compound, case, method, remark, result
"amorphous MoO3 with 4.1 OH per nm² (a model of molybdenum's native oxide), carrying the product of O-H* + MoO2Cl2 → O-MoO2Cl* + HCl", "reaction MoO2Cl* + H2 → MoHOCl(OH)*, 1.46 nm² cell", r2SCAN+rVV10, one patch of a glass that a learned potential made; the precursor's own reaction is doubtful, "dTS(H–O) of the bond formed in the reaction 1.24 angstrom; dTS(Mo–H) of the bond formed in the reaction 1.85 angstrom; H-H distance at the transition state, for a bond that the reaction breaks 1.08 angstrom; lower bound on the imaginary frequency of the transition state 1544 cm⁻¹"
"amorphous HfO2 with 6.7 OH per nm², carrying the product of O-H* + RuO4 → O-RuO3(OH)*", "reaction RuO3(OH)* + H2 → RuHO2(OH)2*, 1.19 nm² cell", r2SCAN+rVV10, its electronic state is in doubt; one patch of a glass that a learned potential made; other bonds change too, "dTS(H–O) of the bond formed in the reaction 1.28 angstrom; dTS(Ru–H) of the bond formed in the reaction 2.03 angstrom; H-H distance at the transition state, for a bond that the reaction breaks 0.97 angstrom; lower bound on the imaginary frequency of the transition state 1565 cm⁻¹"
"OH-covered bixbyite In₂O₃(111), bridging OH site density 3.4 per nm²", "reaction OH* + MeSO3H → O3SMe* + H2O (surface group's replacement), 1.78 nm² slab cell", r2SCAN+rVV10, the saddle covers only a later part of the step, "transition-state interatomic distance of the H–O bond made in the reaction 1.00 angstrom; transition-state interatomic distance of the In–O bond made in the reaction 3.68 angstrom; transition-state interatomic distance of the O–H bond broken in the reaction 1.65 angstrom; R(In-O) in the transition-state geometry, shorter of the two bonds broken 2.58 angstrom; transition-state interatomic distance of the In–O bond broken in the reaction, larger of two values 2.73 angstrom; lower bound on the imaginary frequency of the transition state 67 cm⁻¹"
"methylated amorphous SiO2 (a model of SiOCH), with 2.8 Si-CH3 and 1.4 OH per nm²", "reaction O-H* + Hf(MeCp)2Me(OMe) → O-Hf(MeCp)2Me* + MeOH (Hf(MeCp)2Me(OMe) = methoxo(methyl)bis(methylcyclopentadienyl)hafnium), 1.45 nm² cell", r2SCAN+rVV10, one patch of a glass that a learned potential made; the slab may have a lower form, "dTS(H–O) of the bond formed in the reaction 1.13 angstrom; dTS(Hf–O) of the bond formed in the reaction 2.64 angstrom; O–H separation at the saddle point for the bond that breaks 1.26 angstrom; Hf–O separation at the saddle point for the bond that breaks 2.14 angstrom; lower bound on the imaginary frequency of the transition state 180 cm⁻¹; ZPE correction to the transition-state energy, relative to the separated reactants 0.02 eV"
w-CoO(0001) with a bridging OH density of 5.7 × 10¹⁴ cm⁻² (Co native oxide model), "reaction OH* + Hacac → acac* + H2O (Hacac = acetylacetone (enol)), lateral cell area: 1.40 nm²", r2SCAN+rVV10, -, dTS(H–O) of the bond formed in the reaction 2.16 angstrom; dTS(Co–O) of the bond formed in the reaction 2.60 angstrom; O–H separation at the saddle point for the bond that breaks 0.98 angstrom; Co-O interatomic distance at the TS geometry (shorter of two bonds broken in the reaction) 2.02 angstrom; cobalt–oxygen distance in the transition state for the longer of the two such bonds broken in the reaction 2.02 angstrom; lower bound on the imaginary frequency of the transition state 95 cm⁻¹
(2×1)-O/Mo(110) with 1/2 ML of O at 3-fold sites, "reaction aniline → C6H6N* + H* (by C-H scission, with the H going to the surface's O), lateral cell area: 1.12 nm²", r2SCAN+rVV10, -, dTS(H–O) of the bond formed in the reaction 1.13 angstrom; C–H separation at the saddle point for the bond that breaks 1.52 angstrom; lower bound on the imaginary frequency of the transition state 812 cm⁻¹
amorphous Ta₂O₅ with 4.7 OH/nm², "reaction OH* + EtOH → OEt* + H2O (EtOH = ethanol), lateral cell area: 1.27 nm²", r2SCAN+rVV10, one patch of a glass that a learned potential made; the slab has a lower form, "dTS(H–O) of the bond formed in the reaction 1.24 angstrom; dTS(Ta–O) of the bond formed in the reaction 2.06 angstrom; O–H separation at the saddle point for the bond that breaks 1.18 angstrom; Ta–O separation at the saddle point for the bond that breaks 2.13 angstrom; lower bound on the imaginary frequency of the transition state 1008 cm⁻¹; ZPE correction to the transition-state energy, relative to the separated reactants -0.04 eV"
amorphous WO3 with 4.1 OH per nm² (a model of tungsten's native oxide), "reaction O-H* + RuO4 → O-RuO3(OH)*, 1.46 nm² cell", r2SCAN+rVV10, one patch of a glass that a learned potential made, dTS(H–O) of the bond formed in the reaction 1.09 angstrom; dTS(Ru–O) of the bond formed in the reaction 2.43 angstrom; O–H separation at the saddle point for the bond that breaks 1.38 angstrom; lower bound on the imaginary frequency of the transition state 573 cm⁻¹
a-Si₃N₄ with an areal density of 4.3 per nm² for NH₂ and 4.3 per nm² for NH, "reaction N-H* + Hf(MeCp)2Me(OMe) → N-Hf(MeCp)2Me* + MeOH (Hf(MeCp)2Me(OMe) = methoxo(methyl)bis(methylcyclopentadienyl)hafnium), lateral cell area: 1.16 nm²", r2SCAN+rVV10, one patch of a glass that a learned potential made; the slab has a lower form, "dTS(H–O) of the bond formed in the reaction 1.12 angstrom; dTS(Hf–N) of the bond formed in the reaction 2.31 angstrom; N–H separation at the saddle point for the bond that breaks 1.39 angstrom; Hf–O separation at the saddle point for the bond that breaks 2.35 angstrom; lower bound on the imaginary frequency of the transition state 394 cm⁻¹; ZPE correction to the transition-state energy, relative to the separated reactants 0.03 eV"
Cu₂O(100) with 5.6 bridging OH/nm² (model of native copper oxide), "reaction RuCp2 → C10H9Ru* + H* (by C-H scission, and then H2O leaves to the gas, taking the surface's OH with it; RuCp2 = bis(cyclopentadienyl)ruthenium), lateral cell area: 1.43 nm²", r2SCAN+rVV10, -, "dTS(H–O) of the bond formed in the reaction 1.33 angstrom; dTS(C–Cu) of the bond formed in the reaction 1.95 angstrom; C–H separation at the saddle point for the bond that breaks 1.35 angstrom; lower bound on the imaginary frequency of the transition state 1009 cm⁻¹; ZPE correction to the transition-state energy, relative to the separated reactants -0.17 eV"
"hydroxylated anatase TiO2(001), with 4.7 terminal OH per nm²", "reaction O-H* + Ti(OiPr)4 → O-Ti(OiPr)3* + iPrOH (first ligand exchange), 1.28 nm² cell", r2SCAN+rVV10, -, transition-state interatomic distance of the H–O bond made in the reaction 1.28 angstrom; transition-state interatomic distance of the Ti–O bond made in the reaction 2.38 angstrom; transition-state interatomic distance of the O–H bond broken in the reaction 1.14 angstrom; transition-state interatomic distance of the Ti–O bond broken in the reaction 1.94 angstrom; lower bound on the imaginary frequency of the transition state 163 cm⁻¹
bare RuO2(110), "reaction H2 → H* + H*, 1.18 nm² cell", r2SCAN+rVV10, r2SCAN+rVV10's magnetism here may be an artefact, "dTS(H–O) of the bond formed in the reaction 1.47 angstrom; H-H distance at the transition state, for a bond that the reaction breaks 0.91 angstrom; lower bound on the imaginary frequency of the transition state 953 cm⁻¹; ZPE correction to the transition-state energy, relative to the separated reactants 0.11 eV"
"amorphous Al2O3 with 7.2 OH per nm², carrying the product of O-H* + RuO4 → O-RuO3(OH)*", "reaction RuO3(OH)* + H2 → (RuO3(OH)·H2)* (with its H-H bond parted), lateral cell area: 1.11 nm²", r2SCAN+rVV10, one patch of a glass that a learned potential made; the slab has a lower form, "H-O distance at the transition state (a bond that the reaction forms, shorter of two) 1.79 Å; H-O distance at the transition state (a bond that the reaction forms, longer of two) 1.83 Å; H-H distance at the transition state, for a bond that the reaction breaks 0.78 angstrom; lower bound on the imaginary frequency of the transition state 407 cm⁻¹; ZPE correction to the transition-state energy, relative to the separated reactants 0.09 eV"
pristine Ru(0001), "reaction C4H10O3P* + H2O → BuPO3H2 + OH* at a full inhibitor layer of butylphosphonic acid (bound by BuPO3H2 → PC4H10O3* + ½ H2; 5.7 per nm²), lateral cell area: 1.57 nm²", r2SCAN+rVV10, -, "dTS(H–O) of the bond formed in the reaction 1.07 angstrom; O–H separation at the saddle point for the bond that breaks 1.47 angstrom; O-Ru interatomic distance at the TS geometry (shorter of two bonds broken in the reaction) 2.31 angstrom; oxygen–ruthenium distance in the transition state for the longer of the two such bonds broken in the reaction 2.37 angstrom; lower bound on the imaginary frequency of the transition state 419 cm⁻¹; ZPE correction to the transition-state energy, relative to the separated reactants 0.05 eV"
"TiN(111) covered by a complete O layer continuing the N sublattice, with H on one third of the O atoms", "reaction OH* + AcOH → OAc* + H2O (AcOH = acetic acid), lateral cell area: 0.93 nm²", r2SCAN+rVV10, the saddle may be that of another motion, dTS(H–O) of the bond formed in the reaction 1.00 angstrom; dTS(Ti–O) of the bond formed in the reaction 2.06 angstrom; O–H separation at the saddle point for the bond that breaks 1.47 angstrom; smallest of the 3 scissile titanium–oxygen bond distances at the transition state 2.21 angstrom; longest of the 3 scissile Ti–O bond lengths in the TS geometry 3.60 angstrom; lower bound on the imaginary frequency of the transition state 60 cm⁻¹
bare Cu(111), "reaction CHO2* + H2O → HCOOH + OH* at a full inhibitor layer of HCOOH (bound by HCOOH → CHO2* + ½ H2; 6.7 per nm²), 1.48 nm² cell", r2SCAN+rVV10, -, "dTS(H–O) of the bond formed in the reaction 1.14 angstrom; O–H separation at the saddle point for the bond that breaks 1.27 angstrom; smallest of the 3 scissile oxygen–copper bond distances at the transition state 2.79 angstrom; longest of the 3 scissile O–Cu bond lengths in the TS geometry 3.55 angstrom; lower bound on the imaginary frequency of the transition state 268 cm⁻¹; ZPE correction to the transition-state energy, relative to the separated reactants 0.01 eV"